DFT results

F/NH-terminated amorphous Si3N4 (4.3 F nm⁻², 4.3 NH nm⁻²), reaction N-H* + Hf(NMe2)4 → N-Hf(NMe2)3* + HNMe2 (Hf(NMe2)4 = tetrakis(dimethylamido)hafnium), 1.16 nm² surface unit cell, gas-phase pressure of 10 Pa by transition-state theory on HSE06-D3(BJ)//r2SCAN+rVV10 (remark: r2SCAN+rVV10 missed its lab check on sticking probabilities; crowded by its periodic images; its edge-sharing tetrahedra may be unusually reactive; one patch of a glass that a learned potential made; the slab has a lower form; with estimated vibrations) → Ea(from adsorbed state, 250 °C) in the Arrhenius rate law 0.49 eV, lg(k/s⁻¹) for the reaction starting from the adsorbed state, 250 °C 7.2, log10 of the back-reaction rate constant in s⁻¹ at 250 °C 3.2, log10 of the fraction of impinging molecules that react at 250 °C -1.7
amorphous InGaZnO_x (In/Ga/Zn molar ratio 2/3/1), Ga atom (bonded to 4 O; 3.60 Å from the defect) at interstitial H (charge +1; as a hydroxyl; nearest metals Ga at 2.4 Å, In at 2.4 Å, Zn at 2.5 Å, Ga at 2.6 Å and Ga at 2.9 Å) by LAK on r2SCAN geometries (remark: such values missed their lab check; a learned potential made the glass) → ⁷¹Ga NMR quadrupolar coupling parameter C_Q -9.9 MHz